First-principles data

compound & space group & functional & remark & result \\
\hline
Cu4Zn2HfTiSe8 & C2 & PBEsol & - & mean distance from Hf to its 4 nearest neighbours 2.519 Å; mean distance from Ti to its 4 nearest neighbours 2.419 Å \\
Y$_{4}$HfZrSi$_{2}$O$_{14}$ & Cm & LDA & - & mean distance from Hf to its 4 nearest neighbours 1.943 Å; mean distance from Zr to its 4 nearest neighbours 1.959 Å \\
HfGeSiN$_{4}$ & Cc & PBEsol & - & mean distance from Hf to its 4 nearest neighbours 2.059 Å \\
HfSiO4 & C2 & PBE & - & mean distance from Hf to its 4 nearest neighbours 1.943 Å \\
HfSnGe$_{2}$Si$_{2}$N$_{8}$ & P1 & PBEsol & - & mean distance from Hf to its 4 nearest neighbours 2.033 Å \\
Hf3Zr3Si2O16 & F222 & r2SCAN & doubtful & mean distance from Hf to its 4 nearest neighbours 2.047 Å \\
Zr$_{2}$HfPbSi$_{2}$O$_{12}$ & C2 & PBEsol & - & mean distance from Hf to its 4 nearest neighbours 1.935 Å; mean distance from Pb to its 4 nearest neighbours 2.039 Å \\
Hf$_{2}$GeN$_{4}$ & Imma & r2SCAN & - & mean distance from Hf to its 4 nearest neighbours 2.103 Å \\